Simulation summary

Task: estimate the r2SCAN+rVV10 result for Mn2GeTe3 in Pmn21.
Answer: magnetic moment per atom 0.00 μB per atom

Q: What does r²SCAN give for La2Co3Zn14 in #166?
A: The magnetic moment per atom is 0.00 μB per atom.

Q: What does r2SCAN+rVV10 give for Ba2TiO4 in #139?
A: The magnetic moment per atom is 0.00 μB per atom.

Q: What does r2SCAN0 give for InPS4 in #82?
A: The magnetic moment per atom is 0.00 μB per atom.

Task: estimate the r2SCAN+rVV10 result for Tl2InGaTe4 in #121.
Answer: magnetic moment per atom 0.00 μB per atom

Task: estimate the r2SCAN+rVV10 result for Ca2Bi in P-62m.
Answer: magnetic moment per atom 0.33 μB per atom

Task: estimate the r²SCAN result for SmZn3As4 in R3m (remark: 4f moments left out).
Answer: magnetic moment per atom 0.00 μB per atom

Task: estimate the r²SCAN result for ThCrP in #129.
Answer: magnetic moment per atom 0.00 μB per atom

Task: estimate the r2SCAN+rVV10 result for V2FeBeP2 in #115.
Answer: magnetic moment per atom 0.00 μB per atom

Task: estimate the r²SCAN result for Y2SnS4 in #227.
Answer: magnetic moment per atom 0.00 μB per atom

Q: What does r²SCAN give for Nb2F9 in #1 (remark: the magnetic order is undecided)?
A: The magnetic moment per atom is 0.09 μB per atom.

Q: What does r2SCAN+D4 give for SbF5 in P-1?
A: The magnetic moment per atom is 0.00 μB per atom.